First-principles data

CO2/h-BN (single molecule, free-standing monolayer, vacancy of one N and its three neighbours, 6 rim atoms replaced by O), at the equilibrium physisorption geometry
functional: HSE06-D3(BJ) on r2SCAN+rVV10 geometries
calculated HOMO–LUMO gap at the Γ point in a periodic sheet of 68 atoms: 5.83 eV

one He atom on free-standing monolayer 1H-MoS2 with two S vacancies, one in each face and as close as they can be, at the maximum of the minimum-energy path through the sheet
functional: HSE06-D3(BJ) on r2SCAN+rVV10 geometries
remark: bonds of the sheet break open
calculated HOMO–LUMO gap at the Γ point in a periodic sheet of 79 atoms: 1.22 eV

one Ne atom on free-standing pristine monolayer 1T-HfS2, at the maximum of the minimum-energy path through the sheet
functional: HSE06-D3(BJ) on r2SCAN+rVV10 geometries
remark: bonds of the sheet break open
calculated HOMO–LUMO gap at the Γ point in a periodic sheet of 48 atoms: 2.23 eV

single oxygen atom on a pristine suspended single-layer 1H-MoS2 membrane, at the point of landing
functional: HSE06-D3(BJ) on r2SCAN+rVV10 geometries
calculated HOMO–LUMO gap at the Γ point in a periodic sheet of 81 atoms: 2.15 eV

one Ne atom on free-standing monolayer 1H-WS2 with two S vacancies, one in each face and as close as they can be, at the maximum of the minimum-energy path through the sheet
functional: HSE06-D3(BJ) on r2SCAN+rVV10 geometries
remark: bonds of the sheet break open; new bonds form within the sheet
calculated HOMO–LUMO gap at the Γ point in a periodic sheet of 79 atoms: 0.82 eV

one Ne atom on free-standing monolayer 1H-MoS2 with one S vacancy in the upper face, in its physisorption well on the upper side
functional: r2SCAN+rVV10
calculated HOMO–LUMO gap at the Γ point in a periodic sheet of 80 atoms: 1.25 eV

one Ar atom on free-standing monolayer h-BN with a four-atom hole (one N and its three neighbours) whose 6 rim atoms are replaced by O, at the maximum of the minimum-energy path through the sheet
functional: HSE06-D3(BJ) on r2SCAN+rVV10 geometries
calculated HOMO–LUMO gap at the Γ point in a periodic sheet of 68 atoms: 5.86 eV

one Ar atom on free-standing pristine monolayer 1H-WS2, in its physisorption well
functional: HSE06-D3(BJ) on r2SCAN+rVV10 geometries
calculated HOMO–LUMO gap at the Γ point in a periodic sheet of 81 atoms: 2.32 eV

one He atom on free-standing monolayer 1H-WS2 with two S vacancies, one in each face and as close as they can be, at the equilibrium physisorption geometry
functional: HSE06-D3(BJ) on r2SCAN+rVV10 geometries
calculated HOMO–LUMO gap at the Γ point in a periodic sheet of 79 atoms: 1.82 eV

one H2 molecule on free-standing pristine monolayer InSe, in its well within the opening
functional: HSE06-D3(BJ) on r2SCAN+rVV10 geometries
calculated HOMO–LUMO gap at the Γ point in a periodic sheet of 64 atoms: 2.33 eV

one Ne atom on free-standing monolayer h-BN with a four-atom hole (one N and its three neighbours) whose 6 rim atoms are replaced by O, at the equilibrium physisorption geometry
functional: HSE06-D3(BJ) on r2SCAN+rVV10 geometries
calculated HOMO–LUMO gap at the Γ point in a periodic sheet of 68 atoms: 5.85 eV

one O2 molecule on free-standing monolayer 1H-WSe2 with two Se vacancies, one in each face and as close as they can be, dissociated and chemisorbed
functional: HSE06-D3(BJ) on r2SCAN+rVV10 geometries
remark: one such state, which may not be the lowest
calculated HOMO–LUMO gap at the Γ point in a periodic sheet of 79 atoms: 1.99 eV

one H2 molecule on free-standing monolayer 1H-MoS2 with one Mo vacancy, dissociated and chemisorbed
functional: HSE06-D3(BJ) on r2SCAN+rVV10 geometries
remark: one such state, which may not be the lowest
calculated HOMO–LUMO gap at the Γ point in a periodic sheet of 80 atoms: 0.74 eV

Se/1H-WS2 (one Se atom, free-standing monolayer, one top-side V_S), where it lands from below
functional: HSE06-D3(BJ) on r2SCAN+rVV10 geometries
calculated HOMO–LUMO gap at the Γ point in a periodic sheet of 80 atoms: 1.81 eV

one H2 molecule on free-standing pristine hexagonal bilayer SiO2, at the transition state for passing through
functional: HSE06-D3(BJ) on r2SCAN+rVV10 geometries
calculated HOMO–LUMO gap at the Γ point in a periodic sheet of 84 atoms: 7.38 eV

one He atom on free-standing monolayer 1T-HfS2 with one S vacancy in the upper face, at the maximum of the minimum-energy path through the sheet
functional: HSE06-D3(BJ) on r2SCAN+rVV10 geometries
calculated HOMO–LUMO gap at the Γ point in a periodic sheet of 47 atoms: 0.36 eV

one Xe atom on free-standing pristine hexagonal bilayer SiO2, in its physisorption well
functional: HSE06-D3(BJ) on r2SCAN+rVV10 geometries
calculated HOMO–LUMO gap at the Γ point in a periodic sheet of 84 atoms: 7.06 eV

one Kr atom on free-standing monolayer h-BN with a four-atom hole (one N and its three neighbours) whose 6 rim atoms are replaced by O, at the maximum of the minimum-energy path through the sheet
functional: HSE06-D3(BJ) on r2SCAN+rVV10 geometries
calculated HOMO–LUMO gap at the Γ point in a periodic sheet of 68 atoms: 5.86 eV

one He atom on free-standing pristine monolayer InSe, at the maximum of the minimum-energy path through the sheet
functional: HSE06-D3(BJ) on r2SCAN+rVV10 geometries
calculated HOMO–LUMO gap at the Γ point in a periodic sheet of 64 atoms: 2.43 eV